Sc$_2$FeAl$_3$ (space group P6$_3$/mmc, hexagonal) by r2SCAN -> unscreened plasma frequency 2.04 eV, r.m.s. Fermi speed 2.00 ×10⁵ m/s, product of electrical resistivity ρ and carrier mean free path λ 25.4 ×10⁻¹⁶ Ω m², plasma frequency along the direction where it is lowest 1.87 eV, maximum Drude plasma frequency 2.35 eV, product of bulk resistivity and mean free path (ρ$_{0λ}$) along the optimal axis 20.0 ×10⁻¹⁶ Ω m²
Fe2IrSi (space group P4mm) by r2SCAN -> unscreened plasma frequency 4.46 eV, r.m.s. Fermi speed 5.50 ×10⁵ m/s, product of electrical resistivity ρ and carrier mean free path λ 15.4 ×10⁻¹⁶ Ω m², plasma frequency along the direction where it is lowest 3.64 eV, maximum Drude plasma frequency 4.81 eV, product of bulk resistivity and mean free path (ρ$_{0λ}$) along the optimal axis 13.5 ×10⁻¹⁶ Ω m²
YMg$_2$Ga (space group P4/mmm, tetragonal) by r2SCAN -> unscreened plasma frequency 4.90 eV, r.m.s. Fermi speed 6.84 ×10⁵ m/s, product of electrical resistivity ρ and carrier mean free path λ 14.8 ×10⁻¹⁶ Ω m², plasma frequency along the direction where it is lowest 4.16 eV, maximum Drude plasma frequency 5.24 eV, product of bulk resistivity and mean free path (ρ$_{0λ}$) along the optimal axis 13.1 ×10⁻¹⁶ Ω m²
CaIrP (space group Pmc2$_1$, orthorhombic) by r2SCAN -> unscreened plasma frequency 3.04 eV, r.m.s. Fermi speed 3.83 ×10⁵ m/s, product of electrical resistivity ρ and carrier mean free path λ 21.6 ×10⁻¹⁶ Ω m², plasma frequency along the direction where it is lowest 1.80 eV, maximum Drude plasma frequency 3.87 eV, product of bulk resistivity and mean free path (ρ$_{0λ}$) along the optimal axis 14.9 ×10⁻¹⁶ Ω m²